First-principles data

formula & system & functional & remark & bond dissociation energy D_0 [eV] \\
\hline
gas-phase dissociation SiMeI2 → SiI2 + CH3 & - & r2SCAN-D4//ωB97X-D3(BJ) & not checked against measurements & 2.16 \\
the gas-phase dissociation InHFCl → InFCl + H & - & B2GP-PLYP-D3(BJ)//ωB97X-D3(BJ) & not checked against measurements & 2.78 \\
cleavage of the V(OH)$_{3}$–O bond in gas-phase VO(OH)$_{3}$ & - & CCSD(T)//ωB97X-D3(BJ) & not checked against measurements; some of this molecule's thresholds have a large triples correction & 6.53 \\
cleavage of the RuHF$_{2}$–H bond in gas-phase RuH$_{2}$F$_{2}$ & - & PBE0-D3(BJ)//ωB97X-D3(BJ) & not checked against measurements & 2.32 \\
gas-phase dissociation SiMe2(SiMe3) → SiMe(SiMe3) + CH3 & - & PBE0-D3(BJ)//ωB97X-D3(BJ) & not checked against measurements & 3.08 \\
gas-phase dissociation AlCl2(Me-amd) → AlCl(Me-amd) + Cl & Me-amd: N,N'-dimethylacetamidinato & B2GP-PLYP-D3(BJ)//ωB97X-D3(BJ) & not checked against measurements & 5.32 \\
gas-phase dissociation Si(tBu)Cl2 → SiCl2 + tBu & - & PBE0-D3(BJ)//ωB97X-D3(BJ) & not checked against measurements & 1.74 \\
the gas-phase dissociation SiH2(C2H4) → SiH(C2H4) + H & - & CCSD(T)//ωB97X-D3(BJ) & not checked against measurements & 3.90 \\
cleavage of the RuH–H bond in gas-phase RuH$_{2}$ & - & CCSD(T)//ωB97X-D3(BJ) & not checked against measurements & 2.62 \\
the gas-phase dissociation IrO2(OH) → IrO(OH) + O & - & ωB97M-V//ωB97X-D3(BJ) & not checked against measurements & 4.28 \\
Zr(CF$_{3}$)Cl$_{3}$ → ZrCl$_{3}$ + CF$_{3}$ (gas phase) & - & r2SCAN-D4//ωB97X-D3(BJ) & not checked against measurements & 2.66 \\
cleavage of the PCl–Cl bond in gas-phase PCl$_{2}$ & - & B2GP-PLYP-D3(BJ)//ωB97X-D3(BJ) & not checked against measurements & 3.24 \\